According to r2SCAN, langasite-type Ba3Ga3TaSi2O14 has a r2SCAN-BTE phonon thermal conductivity at 300 K, maximised over all directions of 4.00 W/(m K). According to r2SCAN+rVV10, rhombohedral BiAlO3 has a r2SCAN-BTE phonon thermal conductivity at 300 K, maximised over all directions of 5.30 W/(m K). According to r2SCAN, Ga2SiO5 (space group I4_1/amd, No. 141) has a r2SCAN-BTE phonon thermal conductivity at 300 K, maximised over all directions of 13.43 W/(m K). According to r2SCAN+rVV10, ordered InAs0.5P0.5 (space group P-4m2, No. 115) has a r2SCAN-BTE phonon thermal conductivity at 300 K, maximised over all directions of 38.68 W/(m K). At the r2SCAN level, NaGeTe2 (space group P-1, No. 2) shows a r2SCAN-BTE phonon thermal conductivity at 300 K, maximised over all directions of 1.36 W/(m K). At the r2SCAN+rVV10 level, AgIn2PS2 (space group I-4m2) shows a r2SCAN-BTE phonon thermal conductivity at 300 K, maximised over all directions of 1.97 W/(m K). At the r2SCAN level, potassium lead oxide (K2PbO3) (space group P6_3/mcm, No. 193) shows a r2SCAN-BTE phonon thermal conductivity at 300 K, maximised over all directions of 4.25 W/(m K). At the r2SCAN+rVV10 level, InSCl (space group P2_1/c, No. 14) shows a r2SCAN-BTE phonon thermal conductivity at 300 K, maximised over all directions of 1.71 W/(m K). At the r2SCAN level, Zn3Ga2Se6 (space group R3) shows a r2SCAN-BTE phonon thermal conductivity at 300 K, maximised over all directions of 6.78 W/(m K). According to r2SCAN, ScAlCO (space group R-3m) (temperature: 300) has a r2SCAN-BTE phonon thermal conductivity at 300 K, maximised over all directions of 17.38 W/(m K), an isotopically pure average lattice thermal conductivity at 300 K (r2SCAN, BTE) of 17.29 W/(m K), a r2SCAN BTE 4ph share of heat-carrying phonon scattering at T = 300 K of 4.7 %, a phonon mean free path at 50% cumulative lattice thermal conductivity at 300 K (BTE, r2SCAN) of 65.2 nm, an a-axis lattice thermal conductivity at 300 K (r2SCAN, phonon BTE) of 17.38 W/(m K) and a κL along b at 300 K (r2SCAN, phonon BTE) of 17.38 W/(m K). At the r2SCAN level, copper beryllium tin sulfide (Cu2BeSnS4) (space group I-42m, No. 121) shows a r2SCAN-BTE phonon thermal conductivity at 300 K, maximised over all directions of 7.24 W/(m K) and an increase in κL from natural abundance to isotopically pure at 300 K in r2SCAN of 1.27 %. At the r2SCAN level, FeSi-type RuSi (space group P2_13, No. 198) shows a r2SCAN-BTE phonon thermal conductivity at 300 K, maximised over all directions of 15.94 W/(m K) and an increase in κL from natural abundance to isotopically pure at 300 K in r2SCAN of 4.2 %. According to r2SCAN, Ca2Y2Al4O11 (space group Cm) has a r2SCAN-BTE phonon thermal conductivity at 300 K, maximised over all directions of 3.16 W/(m K). At the r2SCAN+rVV10 level, Mg4ZnSe5 (space group Cmc21) (temperature: 300) shows a r2SCAN-BTE phonon thermal conductivity at 300 K, maximised over all directions of 13.27 W/(m K), an isotopically pure average lattice thermal conductivity at 300 K (r2SCAN, BTE) of 12.03 W/(m K), a r2SCAN BTE 4ph share of heat-carrying phonon scattering at T = 300 K of 15.4 %, a phonon mean free path at 50% cumulative lattice thermal conductivity at 300 K (BTE, r2SCAN) of 110.5 nm, an a-axis lattice thermal conductivity at 300 K (r2SCAN, phonon BTE) of 10.04 W/(m K) and a κL along b at 300 K (r2SCAN, phonon BTE) of 11.04 W/(m K). At the r2SCAN+rVV10 level, chalcopyrite CdSiAs2 shows a r2SCAN-BTE phonon thermal conductivity at 300 K, maximised over all directions of 7.86 W/(m K) and a ΔκL/κL from natural to isotopically pure composition (r2SCAN+vdW, 300 K) of 1.5 %. At the r2SCAN+rVV10 level, silver cadmium gallium selenide (AgCd2GaSe4) (space group Cm, No. 8) shows a r2SCAN-BTE phonon thermal conductivity at 300 K, maximised over all directions of 1.03 W/(m K). According to r2SCAN, strontium calcium oxide (Sr2CaO3) (space group Fddd, No. 70) has a r2SCAN-BTE phonon thermal conductivity at 300 K, maximised over all directions of 6.66 W/(m K). At the r2SCAN level, chalcopyrite BeSnP2 (temperature: 300, grain: 1000) shows a r2SCAN-BTE phonon thermal conductivity at 300 K, maximised over all directions of 36.82 W/(m K), an isotopically pure average lattice thermal conductivity at 300 K (r2SCAN, BTE) of 42.05 W/(m K), a r2SCAN BTE 4ph share of heat-carrying phonon scattering at T = 300 K of 6.9 %, a phonon mean free path at 50% cumulative lattice thermal conductivity at 300 K (BTE, r2SCAN) of 425.9 nm, an a-axis lattice thermal conductivity at 300 K (r2SCAN, phonon BTE) of 36.82 W/(m K) and a κL along b at 300 K (r2SCAN, phonon BTE) of 36.82 W/(m K). At the r2SCAN level, Au2O3 (space group Fdd2) shows a r2SCAN-BTE phonon thermal conductivity at 300 K, maximised over all directions of 51.10 W/(m K). According to r2SCAN, Al2GeTe (space group I-42d, No. 122) has a r2SCAN-BTE phonon thermal conductivity at 300 K, maximised over all directions of 22.91 W/(m K). According to r2SCAN, Cu2ZnSiSeS3 (space group P1, No. 1) (temperature: 300) has a r2SCAN-BTE phonon thermal conductivity at 300 K, maximised over all directions of 5.55 W/(m K), an isotopically pure average lattice thermal conductivity at 300 K (r2SCAN, BTE) of 5.42 W/(m K), a r2SCAN BTE 4ph share of heat-carrying phonon scattering at T = 300 K of 10.5 %, a phonon mean free path at 50% cumulative lattice thermal conductivity at 300 K (BTE, r2SCAN) of 133.0 nm, an a-axis lattice thermal conductivity at 300 K (r2SCAN, phonon BTE) of 5.25 W/(m K) and a κL along b at 300 K (r2SCAN, phonon BTE) of 5.46 W/(m K). According to r2SCAN, Li2BaSiTe4 (space group I-42m) has a r2SCAN-BTE phonon thermal conductivity at 300 K, maximised over all directions of 2.11 W/(m K). According to r2SCAN, bismuth titanium oxide (BiTiO4) (space group P-1, No. 2) has a r2SCAN-BTE phonon thermal conductivity at 300 K, maximised over all directions of 3.29 W/(m K). According to r2SCAN+rVV10, strontium tungsten nitride (SrWN3) (space group P1, No. 1) has a r2SCAN-BTE phonon thermal conductivity at 300 K, maximised over all directions of 9.87 W/(m K). According to r2SCAN+rVV10, wurtzite-stannite Cu2CdGeS4 has a r2SCAN-BTE phonon thermal conductivity at 300 K, maximised over all directions of 4.93 W/(m K). At the r2SCAN level, zinc blende ZnS (space group F-43m, No. 216) shows a r2SCAN-BTE phonon thermal conductivity at 300 K, maximised over all directions of 35.96 W/(m K). At the r2SCAN level, ordered AlAs0.5P0.5 (space group R3m, No. 160) shows a r2SCAN-BTE phonon thermal conductivity at 300 K, maximised over all directions of 69.30 W/(m K) and an increase in κL from natural abundance to isotopically pure at 300 K in r2SCAN of 0 %. At the r2SCAN level, BeZnSi2P4 (space group I-42m, No. 121) (temperature: 300) shows a r2SCAN-BTE phonon thermal conductivity at 300 K, maximised over all directions of 49.39 W/(m K), an isotopically pure average lattice thermal conductivity at 300 K (r2SCAN, BTE) of 49.28 W/(m K), a r2SCAN BTE 4ph share of heat-carrying phonon scattering at T = 300 K of 5.3 %, a phonon mean free path at 50% cumulative lattice thermal conductivity at 300 K (BTE, r2SCAN) of 540.9 nm, an a-axis lattice thermal conductivity at 300 K (r2SCAN, phonon BTE) of 49.39 W/(m K) and a κL along b at 300 K (r2SCAN, phonon BTE) of 49.39 W/(m K). According to r2SCAN+rVV10, zinc beryllium telluride (ZnBe2Te3) (space group Imm2, No. 44) (temperature: 300) has a r2SCAN-BTE phonon thermal conductivity at 300 K, maximised over all directions of 25.44 W/(m K), an isotopically pure average lattice thermal conductivity at 300 K (r2SCAN, BTE) of 23.87 W/(m K), a r2SCAN BTE 4ph share of heat-carrying phonon scattering at T = 300 K of 8.0 %, a phonon mean free path at 50% cumulative lattice thermal conductivity at 300 K (BTE, r2SCAN) of 164.2 nm, an a-axis lattice thermal conductivity at 300 K (r2SCAN, phonon BTE) of 19.02 W/(m K) and a κL along b at 300 K (r2SCAN, phonon BTE) of 25.44 W/(m K). At the r2SCAN level, CdAl4Sb4S (space group R3m, No. 160) shows a r2SCAN-BTE phonon thermal conductivity at 300 K, maximised over all directions of 15.04 W/(m K). According to r2SCAN, ordered Mg0.5Cd0.5Te (space group P-4m2, No. 115) has a r2SCAN-BTE phonon thermal conductivity at 300 K, maximised over all directions of 6.21 W/(m K). At the r2SCAN level, La2O2(O2) (space group C2/m) (temperature: 300, grain: 20) shows a r2SCAN-BTE phonon thermal conductivity at 300 K, maximised over all directions of 9.75 W/(m K), an isotopically pure average lattice thermal conductivity at 300 K (r2SCAN, BTE) of 8.57 W/(m K), a r2SCAN BTE 4ph share of heat-carrying phonon scattering at T = 300 K of 5.0 %, a phonon mean free path at 50% cumulative lattice thermal conductivity at 300 K (BTE, r2SCAN) of 29.3 nm, an a-axis lattice thermal conductivity at 300 K (r2SCAN, phonon BTE) of 9.45 W/(m K) and a κL along b at 300 K (r2SCAN, phonon BTE) of 9.37 W/(m K).